Relaxed structures from a DFT study of the reaction O-SnMe3* + H2O → O-SnMe2(OH)* + CH4 (co-reactant's ligand exchange; following O-H* + SnMe4 → O-SnMe3* + CH4; the grafted Sn is bonded to one O of the surface) on hydroxylated bixbyite In2O3(111), with 3.4 bridging OH per nm²

They can include metastable forms and reference structures, such as a clean host or a free molecule. Learned potentials proposed many of the starting structures, and made any amorphous part.

A slab (C3H20In48O78Sn), relaxed in r2SCAN+rVV10 with the first 49 atoms held:
150
Lattice="14.3236 0 0 -7.1618 12.4046 0 0 0 25" pbc="T T F"
H 4.276 0.312 6.001
H 11.913 3.546 6
H 5.291 8.563 6
H 0.086 6.326 6.257
H -1.729 9.163 6.256
H 1.632 9.319 6.257
O 4.125 0.157 6.938
O 12.12 3.493 6.937
O 5.232 8.755 6.94
O -0.043 6.332 7.211
O 1.694 9.202 7.211
O -1.659 9.272 7.21
O 3.449 5.996 7.622
O -3.697 6.417 7.621
O 0.241 12.394 7.621
O 8.838 3.029 7.812
O 5.363 3.233 7.812
O 7.277 6.14 7.812
O 10.528 0.131 7.859
O 2.008 3.218 7.858
O 8.942 9.053 7.859
In -1.904 5.331 8.169
In 3.492 8.091 8.17
In -1.595 11.385 8.169
In 3.666 1.933 8.328
In 7.031 1.986 8.265
In 10.812 2.209 8.328
In 9.084 5.096 8.264
In 5.364 5.319 8.264
In 7 8.26 8.328
In -0.003 8.269 8.389
In 1.7 5.216 8.525
In -3.497 8.32 8.525
In 1.79 11.269 8.525
In 0.347 2.245 8.673
In -5.394 10.978 8.673
In 5.04 11.583 8.672
O 1.87 0.644 8.817
O 12.826 1.298 8.816
O 6.782 10.46 8.818
O -0.257 4.351 9.133
O 3.517 10.007 9.134
O -3.268 10.448 9.133
O 5.279 0.783 9.196
O 11.002 4.181 9.196
O 5.197 7.437 9.195
O -1.653 7.294 9.305
O 1.667 7.327 9.305
O -0.021 10.185 9.306
O 7.315 2.245 10.329
O 5.449 4.945 10.328
O 8.718 5.21 10.329
O 10.551 1.844 10.525
O 3.481 2.341 10.522
O 7.446 8.219 10.527
O 1.94 4.882 10.688
O -3.909 8.281 10.689
O 1.959 11.643 10.692
O 0.292 2.023 10.848
O -5.559 11.138 10.847
O 5.261 11.645 10.845
In 2.058 0.871 11.163
In 5.418 1.279 11.206
In 12.536 1.344 11.164
In 10.505 4.049 11.208
In 5.561 7.072 11.207
In 6.887 10.188 11.177
In -0.001 4.142 11.31
In -3.582 10.333 11.313
In 3.574 10.333 11.313
In 7.161 4.133 11.368
In 8.761 1.198 11.463
In 3.818 4.214 11.458
In 1.785 6.924 11.454
In 8.899 6.988 11.461
In -2.062 7.396 11.451
In 0.268 10.486 11.457
O -0.295 6.26 11.77
O 1.889 9.02 11.777
O -1.605 9.531 11.776
O -3.261 12.382 11.947
O -1.93 3.385 11.95
O 5.195 9.038 11.951
O 6.878 0.046 12.135
O 10.841 5.933 12.13
O 3.76 6.421 12.133
O 5.601 3.037 12.375
O 8.89 3.33 12.379
O 6.99 6.031 12.377
O 12.634 0.932 13.301
O 1.658 0.975 13.301
O 7.181 10.501 13.322
O 9.133 0.85 13.466
O 0.272 3.974 13.485
O 3.322 4.057 13.456
O 9.016 7.489 13.461
O -3.883 10.199 13.492
O 3.599 10.658 13.487
O 1.486 6.967 13.826
O -1.874 7.625 13.809
O 0.368 10.201 13.81
In -0.366 6.04 13.946
In 2.108 9.08 13.957
In -1.769 9.69 13.955
In -1.671 3.036 14.112
In 5.36 9.417 14.114
In -3.676 12.34 14.11
In -0.004 0.029 14.228
In 7.331 0.004 14.329
In 3.494 6.041 14.326
In 10.642 6.347 14.323
In 1.876 2.917 14.445
In 5.23 3.157 14.446
In 7.277 6.285 14.45
In 10.837 0.17 14.455
In 8.968 2.949 14.452
In 8.744 9.303 14.462
O -2.019 5.047 14.768
O 3.786 8.133 14.77
O -1.784 11.614 14.776
O 7.053 2.119 14.892
O 8.954 5.048 14.896
O 5.464 5.227 14.896
O 6.909 8.299 15.04
O 3.67 1.833 15.054
O 10.9 2.263 15.06
O 0.001 1.958 15.404
O -5.495 11.422 15.408
O 5.454 11.45 15.39
O 2.232 4.74 15.746
O -4.121 8.129 15.701
O 1.931 11.901 15.7
H 5.492 11.363 16.348
H -5.405 11.555 16.358
H 2.644 4.591 16.604
H -4.272 7.973 16.638
H 1.871 12.074 16.643
H -1.42 4.549 17.103
H 11.706 1.094 17.309
H 2.478 1.53 17.284
Sn -0.16 2.194 17.414
H 0.312 4.852 17.352
C -0.547 4.276 17.696
C 12.493 1.005 18.059
C 1.747 1.469 18.096
H 5.602 12.366 18.224
H 1.661 0.434 18.431
H -0.736 4.478 18.752
H 2.106 2.065 18.935
H 12.119 1.411 19

A slab (C3H20In48O78Sn), relaxed in r2SCAN+rVV10 with the first 49 atoms held:
150
Lattice="14.3236 0 0 -7.1618 12.4046 0 0 0 25" pbc="T T F"
H 4.276 0.312 6.001
H 11.913 3.546 6
H 5.291 8.563 6
H 0.086 6.326 6.257
H -1.729 9.163 6.256
H 1.632 9.319 6.257
O 4.125 0.157 6.938
O 12.12 3.493 6.937
O 5.232 8.755 6.94
O -0.043 6.332 7.211
O 1.694 9.202 7.211
O -1.659 9.272 7.21
O 3.449 5.996 7.622
O -3.697 6.417 7.621
O 0.241 12.394 7.621
O 8.838 3.029 7.812
O 5.363 3.233 7.812
O 7.277 6.14 7.812
O 10.528 0.131 7.859
O 2.008 3.218 7.858
O 8.942 9.053 7.859
In -1.904 5.331 8.169
In 3.492 8.091 8.17
In -1.595 11.385 8.169
In 3.666 1.933 8.328
In 7.031 1.986 8.265
In 10.812 2.209 8.328
In 9.084 5.096 8.264
In 5.364 5.319 8.264
In 7 8.26 8.328
In -0.003 8.269 8.389
In 1.7 5.216 8.525
In -3.497 8.32 8.525
In 1.79 11.269 8.525
In 0.347 2.245 8.673
In -5.394 10.978 8.673
In 5.04 11.583 8.672
O 1.87 0.644 8.817
O 12.826 1.298 8.816
O 6.782 10.46 8.818
O -0.257 4.351 9.133
O 3.517 10.007 9.134
O -3.268 10.448 9.133
O 5.279 0.783 9.196
O 11.002 4.181 9.196
O 5.197 7.437 9.195
O -1.653 7.294 9.305
O 1.667 7.327 9.305
O -0.021 10.185 9.306
O 7.315 2.245 10.329
O 5.448 4.945 10.328
O 8.718 5.211 10.329
O 10.551 1.843 10.525
O 3.481 2.341 10.522
O 7.446 8.219 10.527
O 1.941 4.882 10.688
O -3.909 8.281 10.689
O 1.959 11.643 10.691
O 0.292 2.023 10.848
O -5.559 11.138 10.847
O 5.261 11.645 10.846
In 2.059 0.871 11.163
In 5.418 1.28 11.206
In 12.537 1.344 11.165
In 10.505 4.049 11.208
In 5.561 7.072 11.207
In 6.887 10.188 11.177
In -0.001 4.142 11.31
In -3.581 10.332 11.313
In 3.574 10.333 11.314
In 7.161 4.133 11.367
In 8.761 1.198 11.463
In 3.818 4.214 11.458
In 1.785 6.924 11.454
In 8.899 6.988 11.461
In -2.063 7.396 11.451
In 0.268 10.486 11.457
O -0.295 6.26 11.769
O 1.888 9.02 11.777
O -1.605 9.531 11.776
O -3.261 12.381 11.945
O -1.93 3.385 11.95
O 5.194 9.038 11.952
O 6.878 0.046 12.135
O 10.84 5.933 12.13
O 3.76 6.421 12.134
O 5.601 3.038 12.375
O 8.89 3.33 12.378
O 6.99 6.031 12.378
O 12.637 0.934 13.303
O 1.659 0.973 13.301
O 7.181 10.501 13.323
O 9.133 0.85 13.466
O 0.272 3.974 13.484
O 3.322 4.057 13.457
O 9.017 7.49 13.462
O -3.882 10.199 13.493
O 3.598 10.658 13.487
O 1.485 6.967 13.825
O -1.874 7.625 13.808
O 0.369 10.201 13.811
In -0.366 6.04 13.944
In 2.108 9.08 13.957
In -1.768 9.69 13.955
In -1.671 3.037 14.112
In 5.36 9.417 14.115
In -3.674 12.34 14.108
In -0.003 0.029 14.23
In 7.331 0.004 14.329
In 3.493 6.04 14.326
In 10.641 6.346 14.323
In 1.876 2.916 14.444
In 5.231 3.157 14.446
In 10.837 0.171 14.454
In 8.969 2.95 14.451
In 7.276 6.286 14.45
In 8.744 9.303 14.463
O -2.019 5.048 14.767
O 3.785 8.133 14.771
O -1.784 11.614 14.777
O 7.054 2.119 14.893
O 8.953 5.048 14.895
O 5.463 5.227 14.896
O 6.909 8.298 15.041
O 3.672 1.832 15.053
O 10.9 2.262 15.058
O 0.012 1.959 15.407
O -5.495 11.421 15.412
O 5.453 11.451 15.389
O 2.224 4.741 15.745
O -4.12 8.123 15.701
O 1.932 11.907 15.703
H 5.488 11.372 16.348
H -5.408 11.55 16.363
H 2.639 4.595 16.602
H -4.259 7.969 16.64
H 1.869 12.089 16.645
H -1.458 4.518 17.081
H 2.53 1.58 17.253
H 11.806 0.976 17.358
Sn -0.121 2.204 17.419
H 0.258 4.871 17.371
C -0.591 4.268 17.695
C 12.613 0.924 18.09
C 1.822 1.57 18.087
H 5.789 12.301 18.232
H 1.768 0.563 18.506
H -0.81 4.464 18.746
H 2.191 2.239 18.864
H 12.233 1.291 19.044

A slab (C3H20In48O78Sn), relaxed in r2SCAN+rVV10 with the first 49 atoms held:
150
Lattice="14.3236 0 0 -7.1618 12.4046 0 0 0 25" pbc="T T F"
H 4.276 0.312 6.001
H 11.913 3.546 6
H 5.291 8.563 6
H 0.086 6.326 6.257
H -1.729 9.163 6.256
H 1.632 9.319 6.257
O 4.125 0.157 6.938
O 12.12 3.493 6.937
O 5.232 8.755 6.94
O -0.043 6.332 7.211
O 1.694 9.202 7.211
O -1.659 9.272 7.21
O 3.449 5.996 7.622
O -3.697 6.417 7.621
O 0.241 12.394 7.621
O 8.838 3.029 7.812
O 5.363 3.233 7.812
O 7.277 6.14 7.812
O 10.528 0.131 7.859
O 2.008 3.218 7.858
O 8.942 9.053 7.859
In -1.904 5.331 8.169
In 3.492 8.091 8.17
In -1.595 11.385 8.169
In 3.666 1.933 8.328
In 7.031 1.986 8.265
In 10.812 2.209 8.328
In 9.084 5.096 8.264
In 5.364 5.319 8.264
In 7 8.26 8.328
In -0.003 8.269 8.389
In 1.7 5.216 8.525
In -3.497 8.32 8.525
In 1.79 11.269 8.525
In 0.347 2.245 8.673
In -5.394 10.978 8.673
In 5.04 11.583 8.672
O 1.87 0.644 8.817
O 12.826 1.298 8.816
O 6.782 10.46 8.818
O -0.257 4.351 9.133
O 3.517 10.007 9.134
O -3.268 10.448 9.133
O 5.279 0.783 9.196
O 11.002 4.181 9.196
O 5.197 7.437 9.195
O -1.653 7.294 9.305
O 1.667 7.327 9.305
O -0.021 10.185 9.306
O 7.315 2.244 10.329
O 5.448 4.945 10.328
O 8.718 5.21 10.328
O 10.551 1.843 10.525
O 3.481 2.341 10.522
O 7.446 8.219 10.527
O 1.94 4.882 10.688
O -3.909 8.281 10.689
O 1.959 11.643 10.692
O 0.292 2.023 10.848
O -5.559 11.138 10.847
O 5.261 11.645 10.846
In 2.058 0.871 11.163
In 5.418 1.28 11.206
In 12.536 1.344 11.164
In 10.505 4.049 11.208
In 5.56 7.072 11.207
In 6.887 10.188 11.177
In -0.002 4.142 11.31
In -3.581 10.332 11.313
In 3.573 10.334 11.314
In 7.161 4.133 11.367
In 8.761 1.198 11.464
In 3.817 4.214 11.459
In 1.785 6.924 11.454
In 8.899 6.988 11.46
In -2.063 7.396 11.451
In 0.267 10.486 11.457
O -0.295 6.26 11.769
O 1.888 9.02 11.777
O -1.606 9.53 11.776
O -3.261 12.381 11.946
O -1.93 3.384 11.95
O 5.194 9.038 11.952
O 6.878 0.046 12.135
O 10.84 5.933 12.129
O 3.76 6.421 12.134
O 5.601 3.037 12.375
O 8.89 3.33 12.378
O 6.99 6.031 12.377
O 12.635 0.933 13.301
O 1.658 0.973 13.301
O 7.182 10.501 13.321
O 9.133 0.85 13.467
O 0.272 3.973 13.483
O 3.321 4.057 13.458
O 9.016 7.489 13.461
O -3.883 10.199 13.492
O 3.598 10.658 13.486
O 1.485 6.968 13.824
O -1.874 7.624 13.809
O 0.368 10.201 13.81
In -0.366 6.039 13.945
In 2.108 9.081 13.957
In -1.769 9.689 13.956
In -1.67 3.035 14.112
In 5.36 9.418 14.114
In -3.675 12.339 14.108
In -0.004 0.028 14.228
In 7.331 0.003 14.33
In 3.492 6.04 14.327
In 10.641 6.347 14.322
In 1.875 2.916 14.445
In 5.231 3.156 14.446
In 7.276 6.285 14.449
In 10.837 0.17 14.457
In 8.97 2.949 14.452
In 8.743 9.303 14.463
O -2.02 5.047 14.765
O 3.785 8.133 14.771
O -1.784 11.613 14.777
O 7.054 2.119 14.892
O 8.954 5.047 14.894
O 5.463 5.227 14.894
O 6.909 8.298 15.04
O 3.671 1.832 15.052
O 10.901 2.262 15.062
O 0.006 1.958 15.404
O -5.496 11.419 15.411
O 5.455 11.447 15.387
O 2.222 4.74 15.745
O -4.121 8.128 15.7
O 1.931 11.9 15.7
H 5.494 11.364 16.345
H -5.408 11.545 16.363
H 2.626 4.596 16.607
H -4.263 7.976 16.638
H 1.87 12.071 16.644
H -1.5 4.51 17.117
H 2.505 1.558 17.245
H 0.226 4.872 17.326
H 11.771 1.007 17.362
Sn -0.137 2.205 17.415
C -0.605 4.269 17.692
C 12.587 0.934 18.082
C 1.81 1.586 18.089
H 5.748 12.304 18.205
H 1.761 0.6 18.554
H 2.193 2.29 18.829
H -0.775 4.471 18.75
H 12.228 1.292 19.047

A slab (C3H20In48O78Sn), relaxed in r2SCAN+rVV10 with the first 49 atoms held:
150
Lattice="14.3236 0 0 -7.1618 12.4046 0 0 0 25" pbc="T T F"
H 4.276 0.312 6.001
H 11.913 3.546 6
H 5.291 8.563 6
H 0.086 6.326 6.257
H -1.729 9.163 6.256
H 1.632 9.319 6.257
O 4.125 0.157 6.938
O 12.12 3.493 6.937
O 5.232 8.755 6.94
O -0.043 6.332 7.211
O 1.694 9.202 7.21
O -1.659 9.272 7.21
O 3.449 5.996 7.622
O -3.696 6.416 7.621
O 0.241 12.394 7.621
O 8.838 3.029 7.812
O 5.363 3.233 7.812
O 7.277 6.14 7.812
O 10.528 0.13 7.859
O 2.008 3.218 7.858
O 8.942 9.052 7.859
In -1.904 5.331 8.169
In 3.492 8.091 8.17
In -1.595 11.385 8.169
In 3.666 1.933 8.328
In 7.031 1.986 8.265
In 10.812 2.209 8.328
In 9.084 5.096 8.264
In 5.364 5.319 8.264
In 7 8.26 8.328
In -0.003 8.269 8.389
In 1.7 5.216 8.525
In -3.497 8.32 8.525
In 1.79 11.269 8.525
In 0.347 2.245 8.673
In -5.394 10.978 8.673
In 5.04 11.583 8.672
O 1.87 0.644 8.817
O 12.826 1.298 8.816
O 6.782 10.46 8.818
O -0.257 4.351 9.133
O 3.517 10.007 9.134
O -3.268 10.448 9.133
O 5.279 0.783 9.196
O 11.002 4.181 9.196
O 5.198 7.437 9.195
O -1.653 7.294 9.305
O 1.667 7.327 9.305
O -0.021 10.185 9.306
O 7.312 2.247 10.329
O 5.448 4.945 10.328
O 8.718 5.213 10.328
O 10.55 1.845 10.522
O 3.478 2.34 10.527
O 7.447 8.216 10.525
O 1.94 4.88 10.689
O -3.905 8.28 10.691
O 1.958 11.645 10.688
O 0.29 2.022 10.846
O -5.558 11.139 10.846
O 5.259 11.647 10.848
In 2.052 0.871 11.177
In 5.414 1.281 11.207
In 12.535 1.348 11.163
In 10.501 4.052 11.205
In 5.561 7.074 11.207
In 6.886 10.185 11.164
In -0.001 4.137 11.313
In -3.578 10.334 11.313
In 3.571 10.333 11.31
In 7.159 4.136 11.367
In 8.76 1.2 11.459
In 3.818 4.214 11.461
In 1.783 6.921 11.451
In 8.902 6.989 11.463
In -2.058 7.394 11.457
In 0.268 10.489 11.454
O -0.294 6.25 11.776
O 1.883 9.02 11.77
O -1.599 9.53 11.777
O -1.935 3.39 11.946
O 5.191 9.041 11.95
O -3.267 12.385 11.951
O 6.878 0.047 12.134
O 10.84 5.934 12.135
O 3.761 6.422 12.129
O 5.601 3.039 12.377
O 8.888 3.332 12.375
O 6.991 6.035 12.378
O 12.646 0.95 13.301
O 1.634 0.969 13.321
O 7.194 10.476 13.301
O 9.145 0.848 13.457
O 0.266 3.944 13.491
O 3.325 4.065 13.461
O 9.016 7.485 13.467
O -3.872 10.192 13.485
O 3.58 10.654 13.485
O 1.491 6.97 13.808
O -1.862 7.623 13.81
O 0.381 10.208 13.826
In 2.109 9.068 13.946
In -0.35 6.028 13.955
In -1.761 9.69 13.957
In -1.692 3.052 14.109
In 5.363 9.44 14.112
In -3.678 12.338 14.113
In 7.134 12.387 14.227
In 7.341 0.007 14.326
In 3.502 6.043 14.322
In 10.65 6.347 14.329
In 10.856 0.167 14.446
In 8.97 2.952 14.446
In 5.237 3.159 14.449
In 1.89 2.921 14.462
In 7.28 6.293 14.451
In 8.753 9.3 14.456
O -2.009 5.053 14.776
O 3.796 8.132 14.768
O -1.78 11.617 14.77
O 7.06 2.119 14.895
O 8.957 5.05 14.894
O 5.47 5.231 14.895
O 3.677 1.834 15.04
O 10.896 2.264 15.054
O 6.909 8.308 15.059
O 0.015 1.936 15.408
O -5.484 11.403 15.386
O 5.46 11.431 15.404
O 2.179 4.771 15.7
O -4.117 8.128 15.7
O 1.937 11.967 15.746
H -5.427 11.478 16.345
H -0.143 1.948 16.358
H 2.383 4.723 16.639
H -4.238 7.99 16.644
H 1.859 12.393 16.606
H 3.945 8.898 17.091
H 11.712 1.38 17.28
H 7.522 9.609 17.335
H 2.805 10.234 17.361
Sn 5.333 11.179 17.415
C 3.74 9.784 17.695
C 12.139 0.785 18.093
C 7.208 10.356 18.066
H -6.35 11.121 18.2
H 13.072 1.244 18.426
H 3.669 9.509 18.748
H 11.444 0.787 18.932
H 7.058 9.857 19.024

A slab (C3H22In48O79Sn), relaxed in r2SCAN+rVV10 with the first 49 atoms held:
153
Lattice="14.3236 0 0 -7.1618 12.4046 0 0 0 27.5" pbc="T T F"
H 4.276 0.312 6.001
H 11.913 3.546 6
H 5.291 8.563 6
H 0.086 6.326 6.257
H -1.729 9.163 6.256
H 1.632 9.319 6.257
O 4.125 0.157 6.938
O 12.12 3.493 6.937
O 5.232 8.755 6.94
O -0.043 6.332 7.211
O 1.694 9.202 7.21
O -1.659 9.272 7.21
O 3.449 5.996 7.622
O -3.696 6.416 7.621
O 0.241 12.394 7.621
O 8.838 3.029 7.812
O 5.363 3.233 7.812
O 7.277 6.14 7.812
O 10.528 0.13 7.859
O 2.008 3.218 7.858
O 8.942 9.052 7.859
In -1.904 5.331 8.169
In 3.492 8.091 8.17
In -1.595 11.385 8.169
In 3.666 1.933 8.328
In 7.031 1.986 8.265
In 10.812 2.209 8.328
In 9.084 5.096 8.264
In 5.364 5.319 8.264
In 7 8.26 8.328
In -0.003 8.269 8.389
In 1.7 5.216 8.525
In -3.497 8.32 8.525
In 1.79 11.269 8.525
In 0.347 2.245 8.673
In -5.394 10.978 8.673
In 5.04 11.583 8.672
O 1.87 0.644 8.817
O 12.826 1.298 8.816
O 6.782 10.46 8.818
O -0.257 4.351 9.133
O 3.517 10.007 9.134
O -3.268 10.448 9.133
O 5.279 0.783 9.196
O 11.002 4.181 9.196
O 5.198 7.437 9.195
O -1.653 7.294 9.305
O 1.667 7.327 9.305
O -0.021 10.185 9.306
O 7.318 2.255 10.323
O 5.456 4.943 10.326
O 8.723 5.213 10.331
O 10.551 1.845 10.525
O 3.477 2.344 10.526
O 7.448 8.217 10.526
O 1.941 4.881 10.689
O -3.908 8.277 10.688
O 1.963 11.642 10.695
O 0.291 2.024 10.846
O -5.561 11.139 10.847
O 5.253 11.646 10.852
In 2.051 0.872 11.174
In 5.406 1.293 11.199
In 12.538 1.348 11.157
In 10.504 4.053 11.205
In 5.566 7.072 11.205
In 6.884 10.187 11.164
In 0.002 4.141 11.313
In -3.58 10.332 11.31
In 3.565 10.323 11.327
In 7.164 4.136 11.367
In 8.76 1.199 11.459
In 3.821 4.219 11.456
In 1.791 6.924 11.457
In 8.903 6.989 11.464
In -2.055 7.395 11.454
In 0.272 10.487 11.461
O -0.292 6.25 11.776
O 1.893 9.014 11.792
O -1.606 9.529 11.762
O -1.933 3.389 11.946
O 5.194 9.04 11.946
O -3.27 12.386 11.949
O 6.874 0.072 12.105
O 10.845 5.933 12.137
O 3.771 6.411 12.12
O 5.607 3.041 12.378
O 8.892 3.322 12.376
O 6.995 6.034 12.381
O 1.633 0.975 13.318
O 12.655 0.953 13.298
O 7.187 10.475 13.31
O 9.141 0.831 13.471
O 0.269 3.944 13.492
O 3.333 4.059 13.458
O 9.021 7.481 13.469
O -3.87 10.186 13.481
O 3.589 10.638 13.524
O 0.364 10.262 13.743
O 1.505 6.953 13.803
O -1.851 7.627 13.808
In -1.752 9.697 13.945
In -0.343 6.032 13.956
In 2.083 9.047 14.004
In -1.687 3.057 14.106
In 5.374 9.416 14.106
In -3.685 12.336 14.108
In 7.142 12.389 14.228
In 7.301 0.022 14.277
In 3.524 6.032 14.316
In -3.664 6.349 14.327
In 10.878 0.169 14.424
In 8.972 2.954 14.444
In 5.238 3.153 14.449
In 1.895 2.925 14.461
In 7.289 6.291 14.455
In 8.763 9.295 14.462
O -2.002 5.053 14.779
O 3.85 8.09 14.758
O -1.792 11.622 14.773
O 7.066 2.112 14.898
O 8.967 5.046 14.895
O 5.491 5.214 14.902
O 3.678 1.831 15.041
O 10.898 2.256 15.05
O 6.929 8.309 15.073
O 0.022 1.94 15.414
O -5.469 11.405 15.377
O 5.471 11.477 15.438
O 2.198 4.763 15.706
O -4.102 8.12 15.7
O 1.937 11.995 15.83
O 1.738 9.473 16.195
H 1.818 10.491 16.198
H -5.397 11.517 16.33
H -0.117 1.972 16.367
H 9.017 0.177 16.59
H 2.421 4.7 16.639
H -4.221 7.971 16.642
H 2.552 9.115 16.574
H 4.593 8.759 16.993
H 11.245 1.289 17.278
Sn 5.412 11.316 17.451
H 0.745 0.004 17.882
C 4.645 9.365 17.902
H 8.004 10.622 17.966
C 11.404 0.591 18.105
C 7.412 11.5 18.229
H 3.665 9.437 18.375
H 10.441 0.254 18.489
H 5.33 8.875 18.595
H 11.932 1.11 18.906
H 7.347 11.552 19.317

A slab (C3H22In48O79Sn), relaxed in r2SCAN+rVV10 with the first 49 atoms held:
153
Lattice="14.3236 0 0 -7.1618 12.4046 0 0 0 27.5" pbc="T T F"
H 4.276 0.312 6.001
H 11.913 3.546 6
H 5.291 8.563 6
H 0.086 6.326 6.257
H -1.729 9.163 6.256
H 1.632 9.319 6.257
O 4.125 0.157 6.938
O 12.12 3.493 6.937
O 5.232 8.755 6.94
O -0.043 6.332 7.211
O 1.694 9.202 7.21
O -1.659 9.272 7.21
O 3.449 5.996 7.622
O -3.696 6.416 7.621
O 0.241 12.394 7.621
O 8.838 3.029 7.812
O 5.363 3.233 7.812
O 7.277 6.14 7.812
O 10.528 0.13 7.859
O 2.008 3.218 7.858
O 8.942 9.052 7.859
In -1.904 5.331 8.169
In 3.492 8.091 8.17
In -1.595 11.385 8.169
In 3.666 1.933 8.328
In 7.031 1.986 8.265
In 10.812 2.209 8.328
In 9.084 5.096 8.264
In 5.364 5.319 8.264
In 7 8.26 8.328
In -0.003 8.269 8.389
In 1.7 5.216 8.525
In -3.497 8.32 8.525
In 1.79 11.269 8.525
In 0.347 2.245 8.673
In -5.394 10.978 8.673
In 5.04 11.583 8.672
O 1.87 0.644 8.817
O 12.826 1.298 8.816
O 6.782 10.46 8.818
O -0.257 4.351 9.133
O 3.517 10.007 9.134
O -3.268 10.448 9.133
O 5.279 0.783 9.196
O 11.002 4.181 9.196
O 5.198 7.437 9.195
O -1.653 7.294 9.305
O 1.667 7.327 9.305
O -0.021 10.185 9.306
O 7.318 2.255 10.323
O 5.455 4.943 10.326
O 8.723 5.212 10.331
O 10.552 1.845 10.525
O 3.477 2.343 10.526
O 7.448 8.217 10.526
O 1.941 4.881 10.688
O -3.908 8.277 10.688
O 1.963 11.642 10.695
O 0.292 2.024 10.846
O -5.562 11.139 10.848
O 5.253 11.646 10.852
In 2.051 0.872 11.175
In 5.406 1.292 11.199
In 12.539 1.348 11.157
In 10.504 4.053 11.205
In 5.566 7.072 11.205
In 6.883 10.187 11.165
In 0.002 4.142 11.313
In -3.58 10.331 11.31
In 3.565 10.324 11.327
In 7.163 4.136 11.367
In 8.761 1.199 11.459
In 3.821 4.219 11.456
In 1.791 6.924 11.457
In 8.904 6.989 11.463
In -2.055 7.395 11.454
In 0.272 10.487 11.461
O -0.292 6.251 11.777
O 1.893 9.014 11.791
O -1.607 9.528 11.762
O -1.932 3.39 11.945
O 5.194 9.04 11.946
O -3.27 12.386 11.949
O 6.875 0.072 12.106
O 10.845 5.933 12.136
O 3.771 6.411 12.12
O 5.607 3.041 12.378
O 8.892 3.322 12.376
O 6.995 6.034 12.38
O 1.632 0.975 13.32
O 12.656 0.953 13.297
O 7.185 10.475 13.311
O 9.142 0.83 13.47
O 0.27 3.946 13.492
O 3.333 4.059 13.458
O 9.022 7.48 13.467
O -3.871 10.186 13.482
O 3.59 10.637 13.525
O 0.363 10.261 13.743
O 1.505 6.954 13.804
O -1.852 7.628 13.809
In -1.753 9.698 13.945
In -0.343 6.034 13.958
In 2.083 9.047 14.003
In -1.686 3.058 14.105
In 5.374 9.414 14.106
In -3.686 12.337 14.108
In 7.142 12.389 14.23
In 7.302 0.021 14.277
In 3.525 6.031 14.316
In -3.663 6.35 14.328
In 10.88 0.17 14.423
In 8.973 2.954 14.444
In 5.238 3.153 14.449
In 1.895 2.926 14.462
In 7.29 6.29 14.453
In 8.762 9.294 14.463
O -2.002 5.054 14.78
O 3.851 8.089 14.758
O -1.792 11.623 14.772
O 7.066 2.112 14.896
O 8.968 5.045 14.893
O 5.491 5.213 14.9
O 3.678 1.831 15.042
O 10.899 2.257 15.048
O 6.928 8.307 15.07
O 0.019 1.942 15.414
O -5.471 11.404 15.377
O 5.469 11.485 15.444
O 2.2 4.763 15.707
O -4.107 8.118 15.704
O 1.932 11.997 15.829
O 1.765 9.475 16.194
H 1.837 10.494 16.197
H -5.4 11.519 16.33
H -0.125 1.978 16.366
H 2.591 9.118 16.547
H 9.01 0.177 16.591
H 2.429 4.701 16.639
H -4.242 7.961 16.643
H 4.715 8.754 17.036
H 11.25 1.317 17.279
Sn 5.42 11.346 17.459
H 0.745 0.075 17.837
C 4.698 9.383 17.931
H 8.018 10.699 18.003
C 11.387 0.609 18.102
C 7.419 11.584 18.226
H 3.692 9.423 18.35
H 10.415 0.262 18.451
H 5.365 8.94 18.671
H 11.889 1.117 18.926
H 7.355 11.683 19.311
